Task: estimate the HSE06 on r2SCAN+rVV10 geometries result for a free-standing (101) film of 3 cation layers cut from rutile (P42/mnm) TiO2 (bare) (remark: not checked against measurements; the k-mesh can miss a band edge).
Answer: mean IE of the two faces 7.50 eV, mean electron affinity of the two faces 4.01 eV and theoretical band gap E_g (counting any surface states) 3.49 eV